Simulation summary

Crystal & System & Functional & Remark & Initial-state contribution to the O 1s binding energy shift from the average over O atoms in the defect-free film [eV] & O 1s binding energy shift in the initial-state approximation, relative to the same atom without the defect [eV] \\
\hline
amorphous InGaZnO4 (cooled at 3 K/ps) & O atom (bonded to 1 Ga and 2 Zn; 3.60 Å from the defect) at an O vacancy holding one H (charge +1; as H on metal; the missing O was bonded to 3 In and 1 Zn; nearest metals In at 2.1 Å, In at 2.1 Å, In at 2.5 Å, Zn at 2.7 Å and Ga at 3.1 Å) & r²SCAN & not checked against measurements; a learned potential made the glass; without the cell's charged background, about 0.2 eV higher per unit of positive charge; with the core hole its sign may differ & -0.23 & 0.06 \\
amorphous In-Ga-Zn oxide (In:Ga:Zn = 1:2:1) & O atom (bonded to 1 Ga and 2 Zn; 2.76 Å from the defect) at interstitial H (charge -1; as a hydroxyl; nearest metals Zn at 2.3 Å, Ga at 2.4 Å, Zn at 2.9 Å, In at 2.9 Å and Ga at 3.0 Å) & r²SCAN & not checked against measurements; a learned potential made the glass; metals trap two of the electrons, and in HSE06 such forms are almost never as stable as charge +1; includes a lasting rearrangement of the glass; without the cell's charged background, about 0.2 eV higher per unit of positive charge; with the core hole its sign may differ & -0.58 & -0.33 \\
amorphous indium gallium zinc oxide with an atomic ratio of In:Ga:Zn = 1:3:6 & O atom (bonded to 1 In, 1 Ga and 2 Zn; 3.46 Å from the defect) at an O vacancy holding one H (charge -1; as H on metal; the missing O was bonded to 2 Ga and 2 Zn; nearest metals Ga at 1.3 Å, Zn at 1.8 Å, Zn at 2.0 Å, Zn at 3.1 Å and Ga at 3.6 Å) & r²SCAN & not checked against measurements; a learned potential made the glass; metals trap two of the electrons, and in HSE06 such forms are almost never as stable as charge +1; includes a lasting rearrangement of the glass; without the cell's charged background, about 0.2 eV higher per unit of positive charge; with the core hole its sign may differ & 0.24 & -0.08 \\
amorphous indium gallium zinc oxide with an atomic ratio of In:Ga:Zn = 2:1:1 & O atom (bonded to 3 In and 1 Zn; 2.76 Å from the defect) at interstitial H (charge -1; as H on metal; nearest metals In at 1.8 Å, Ga at 2.6 Å, Zn at 2.7 Å, Zn at 2.7 Å and In at 2.7 Å) & r²SCAN & not checked against measurements; a learned potential made the glass; usually not the lowest form at this charge; includes a lasting rearrangement of the glass; without the cell's charged background, about 0.2 eV higher per unit of positive charge; with the core hole its sign may differ & -0.04 & -0.34 \\
amorphous indium gallium zinc oxide with an atomic ratio of In:Ga:Zn = 1:1:4 & O atom (bonded to 1 In and 3 Zn; 2.66 Å from the defect) at an O vacancy (charge 0; the missing O was bonded to 1 In and 3 Zn; nearest metals Zn at 1.5 Å, Zn at 1.7 Å, Zn at 1.8 Å, In at 2.3 Å and Zn at 3.3 Å) & r²SCAN & not checked against measurements; a learned potential made the glass; with the core hole its sign may differ & 0.20 & 0.26 \\